formula  space group  system  experiment  theory  remark  theoretical electronic band gap [eV]
ordered InGa₀.₅Al₀.₅O₃  P6̄m2  uniaxial strain ε = +1.6% along [0001]  -  SCAN  -  2.04
InAlO3  R32  -  -  GW (G0W0@PBE)  -  4.26
YSc₃AlN₅  Imm2  -1.2% (010) biaxial strain  -  DFT (PBEsol)  doubtful: the gap is so narrow that the bands may be crossed or inverted  0.11
In₂YAlN₄  P3m1  -  -  vdW-DF-cx  -  0.73
Cu2NiSn  Cmcm  +0.5% biaxial strain in the (001) plane  -  DFT-LDA  -  0.00
zinc-blende ZnO  -  -  band gap 3.27 eV (zinc blende)  GW (G0W0@PBE)  -  1.89
FeSb  P63/mmc  no spin  -  BLYP  -  0.00
calcite-type gallium borate  -  +2.4% biaxial strain parallel to (0001), zero out-of-plane strain  -  GLLB-SC  -  5.98
Na₂Zn₂CSe  P4mm  +2.4% strain along [001], no Poisson relaxation  -  mBJ  -  1.56
ordered Cd₀.₂₅Mg₀.₅Zn₀.₂₅S₀.₇₅Se₀.₂₅  Cm  -2.4% (001) biaxial strain  -  GLLB-SC  -  3.81
ordered W₀.₅Mo₀.₅O₃  P4/n  -  -  PBE0@PBE  -  2.79
ordered Sc₀.₂₅In₀.₂₅Al₀.₅N  P3m1  -0.75% (112̄0) biaxial strain  -  HSE06 hybrid DFT  -  2.74
GaAsSe2Te  -  sheet  -  HSE06 hybrid DFT  -  0.61
NaLiTa2O6  Pmm2  -  -  DFT (PBEsol)  -  2.20
tin disulfide  -  2D slab, biaxial strain ε_∥ = +1.5%  -  PBE0@PBE  -  3.19
MgSn3Zn2O6  Pm  -1.5% biaxial strain in the (001) plane, other dimensions held  -  PBE+D3(BJ)  -  1.13
chalcopyrite zinc silicon arsenide  -  -1% (001) biaxial strain  unstrained ZnSiAs2 (chalcopyrite, I-42d): band gap 1.7 eV (300 K, direct)  DFT-LDA  -  1.13
elpasolite cesium silver indium chloride  -  +2% strain along [111], no Poisson relaxation  -  HSE06@PBE  -  2.28
Mo₃VS₈  Pmm2  +1% (010) biaxial strain  -  r2SCAN meta-GGA  -  0.00
In5N2Sb3  I-4m2  -  -  DFT-LDA  -  0.00
Au₃TaS₂Te₂  Cmm2  -1.6% (010) biaxial strain  -  DFT (PBEsol)  -  0.63
gallium(III) selenide  Cc  fixed Ga₂S₃ cell  unstrained Ga2Se3 (phase not stated): band gap 2.0 eV  HSE06@PBE  -  1.91
ordered Sn₀.₂₅Si₀.₇₅  P3m1  -1.6% (0001) biaxial strain  -  DFT (PBE)  -  0.00
TiSnS₄  Imma  -  -  DFT (PBEsol)  -  0.00
K2PtF4  I4/mmm  -  -  DFT (PBEsol)  -  0.00
boron antimonide  F4̄3m  -  -  GW (G0W0@PBEsol)  -  1.15
Hf₂ZrSnO₈  I4̄2m  -  -  HSE06@PBE  -  5.51
AlB₅P₆  Cm  uniaxial strain ε = -1.6% along [100]  -  HSE06@PBE  -  1.53
MoSeTe  P6̄m2  -1.5% (0001) biaxial strain  -  r2SCAN+D3(BJ)  -  0.63
iron selenide  P4/nmm  fixed FeTe cell  -  r2SCAN+rVV10  -  0.00
TaRuCu2  P4/mmm  -  -  DFT (PBE)  -  0.00
ordered Nb₃In₀.₅Ga₀.₅  Pm3̄  -  -  DFT (PBE)  -  0.00